Computed values

Crystal, System, Theory, Remark, Result
(CH3)3CNH2(a) → CH3C(CH2)(CH3)NH2(a) + H(a) on Ir(111) precovered with 1.9 hexafluoroacetylacetonato ligands/nm², "1.61 nm² cell, hfac: hexafluoroacetylacetonate", harmonic transition-state theory on optB88-vdW//rev-vdW-DF2, "the same calculation in rev-vdW-DF2 missed its lab check on clean surfaces' barriers; may be too fast, as any rise to the separated fragments isn't counted", log10 of the forward rate coefficient in s⁻¹ at 200 °C 6.0; log10 of the forward rate coefficient in s⁻¹ at 300 °C 7.2; log10 of the forward rate coefficient in s⁻¹ at 400 °C 8.0
"polar o-phase ZrO2 (Pca21, No. 29) with S at an anion-site fraction of 3.12%", "stress-free Zr32O62S2 supercell, uniform polarization switching through the Pbcm phase, oxygen passing through the cation planes", r²SCAN+rVV10, -, "average anion displacement during polarization switching, measured against the cations 0.613 angstrom; Z* of an anion averaged over its travel -2.04 e"